Q: What does r²SCAN give for the (101) surface of Ti3P (P42/n)?
A: The work function is 3.7 eV.

Q: What does PBEsol give for the (111) face of Zr$_3$P (Pnma, #62)?
A: The work function is 3.3 eV.

Q: What does r²SCAN give for the (110) face of Hf$_4$Ga$_2$N (P4/mmm, #123)?
A: The work function is 3.7 eV.

Task: estimate the PBEsol result for the (021) face of Sc$_3$P (Cmcm, #63).
Answer: work function 3.2 eV

Q: What does r²SCAN give for the (131) face of PaNi$_2$OsBe$_2$ (Cmmm, #65) (spin-restricted)?
A: The work function is 4.3 eV.

Q: What does r²SCAN give for the (001) face of TiIr$_5$Si (P4/mmm, #123)?
A: The work function is 5.1 eV.

Q: What does r²SCAN give for the (101) face of V$_5$B$_6$ (Cmmm, #65)?
A: The work function is 4.7 eV.

Task: estimate the r²SCAN result for the (010) face of cementite-type Pd$_3$P.
Answer: work function 4.5 eV